| Compound | Space group | Case | Method | Remark | Net moment [μB per atom] |
|---|---|---|---|---|---|
| Rb2NiBr5 | I4mm | - | DFT (PBEsol) | - | 0.1 |
| Sr₂MnO₂F₂ | I4/mmm | lattice parameters set to Sr₂CuO₂F₂ values | HSE06 hybrid DFT | doubtful: the cells may be in different spin or electronic states, so their differences needn't come from the stated change | 0.7 |
| La₂CoNiO₆ | R3̄ | +3.6% shear deformation between [112̄0] and [11̄00] | r2SCAN meta-GGA | - | 0.3 |
| nickel stannate | R3̄ | -1.5% strain applied along the [112̄0] axis | DFT (PBEsol) | - | 0.4 |